| Compound | Symmetry | System | Method | Remark | Result |
|---|---|---|---|---|---|
| BHBr(ads) → BBr(ads) + H(ads) on the Mo(321) surface | - | - | harmonic transition-state theory on optB88-vdW//rev-vdW-DF2 | the same calculation in rev-vdW-DF2 missed its lab check on barriers; the barrier may be too low, as DFT didn't follow the whole path | log10 k_fwd (s⁻¹) at 200 °C 9.0; log10 k_fwd (s⁻¹) at 300 °C 9.6; log10 k_fwd (s⁻¹) at 400 °C 10.1; log10 of the backward rate constant in site⁻¹ s⁻¹ at 300 °C and unit coverages 3.4 |
| the gas-phase reaction FeCpH(CO)2 → FeH(CO)2 + Cp | - | - | r2SCAN-D4//PBE0-D3(BJ) | not checked against measurements; a ground state's spin is unsure | BDE at 298 K 454.0 kJ mol⁻¹ |
| diplatinum silicide (Pt2Si) | No. 139 | Cl_{i} center | PBEsol + defect scattering theory | not checked against measurements; a host atom left its site as it relaxed; may depend on the cell's size; spin-orbit coupling would change it | direction-averaged residual resistivity per atomic percent in the dilute limit 22.3 μΩ cm per at.% |
| tantalum carbide (TaC) | No. 225 | Si interstitial migration | DFT (r2SCAN) | not checked against measurements | migration energy for three-dimensional diffusion 3.04 eV; transition-state solution energy of Si, highest saddle, vs. elemental bulk Si 10.47 eV |
| thermal ALD of Rh on Rh(211) from Rh(acac)3, then N2H4 | - | doses: 10 Pa for 2 s then 100 Pa for 10 s, with 5 s purges, acac: acetylacetonate | a mean-field microkinetic model on RPBE//rev-vdW-DF2 (worse than guessing on published processes) | this model missed its lab check; every site acts as a step edge in the model; the model has no sink for the precursor's carbon, so any that stays limits growth; no growth of Rh; that may be false, as this functional puts deposition too far uphill | net number of Rh atoms deposited per unit area per cycle at 100 °C 0.00 atoms/nm²; net number of Rh atoms deposited per unit area per cycle at 200 °C 0.00 atoms/nm²; net number of Rh atoms deposited per unit area per cycle at 300 °C 0.00 atoms/nm²; net number of Rh atoms deposited per unit area per cycle at 400 °C 0.00 atoms/nm² |
| the reaction Ti(CH3CH(CH3)O)3(CH3C(CH3)O)* → Ti(CH3CH(CH3)O)3* + CH3C(CH3)O* on N/Ti-terminated TiN(100) | - | - | RPBE//rev-vdW-DF2 | - | barrier height from the adsorbed reactant to the transition state 0.99 eV |
| a-Si3N4 surface bearing 4.3 NH2 groups and 4.3 NH groups per nm² | - | reaction N-H* + Si2H6 → N-SiH2(SiH3)* + H2, at a gas pressure of 10 Pa, in a 1.16 nm² simulation cell | transition-state theory on rev-vdW-DF2//r2SCAN+rVV10 | this method missed its lab check on sticking probabilities; a lower path may exist; its edge-sharing tetrahedra may be unusually reactive; one patch of a glass that a learned potential made; the slab has a lower form | log10 of the net rate per site in s⁻¹ at 150 °C, for this reaction in the absence of competing ones -10.2; log10 of the net rate per site in s⁻¹ at 250 °C, for this reaction in the absence of competing ones -8.3; log10 of the net rate per site in s⁻¹ at 350 °C, for this reaction in the absence of competing ones -7.0; log10 of the net rate per site in s⁻¹ at 450 °C, for this reaction in the absence of competing ones -6.0 |
| α-cristobalite SiO2(101) with 4.9 single silanols per nm² | - | Cl atom (in Cl4Si2; bonded to Si; one of 4 alike) of the adsorbed product of the step O-Si(SiCl3)Cl2* + H → O-Si(SiCl3)Cl* + HCl (earlier: Si2Cl6 binds at O-H and loses Cl as HCl; SiCl3 = trichlorosilyl), coverage 0.61 per nm² | HSE06 ΔSCF on r2SCAN+rVV10 geometries | not checked against measurements; the product may have lower forms | Cl 2p3/2 binding energy minus that of Cl bonded to Si in gaseous Si2Cl6 -0.66 eV |